First-principles data

gaseous Ta(SiH3)Cl4⁺ (doublet, rearranged, cation of: tetrachloro(silyl)tantalum) was studied in ωB97X-D3(BJ), where its Ta-Si distance equals 3.887 Å and its shortest Ta-Cl distance equals 2.223 Å.